Formula & Symmetry & System & Method & Remark & Formation energy [eV] \\
\hline
Ti6Al2P & P-62m & neutral Ti vacancy (13-fold site), 54-atom cell, from the pure elements & HSE06 & doubtful: it includes the strain energy of another functional's geometry & 3.07 \\
SnGeSe2 & - & neutral Sn vacancy (site 2 of 2) in a sheet, 32-atom cell, from the pure elements & r²SCAN & doubtful: it includes the strain energy of another functional's geometry & 1.30 \\
Y6In2O & Fm-3m, no. 225 & neutral Y vacancy, 36-atom supercell, referenced to the pure elements & r²SCAN & doubtful & 1.10 \\
Hf3SnO8 & C2/m, no. 12 & neutral Hf vacancy (site 1 of 2), 36-atom supercell, referenced to the pure elements & optB88-vdW & doubtful: it includes the strain energy of another functional's geometry & 18.44 \\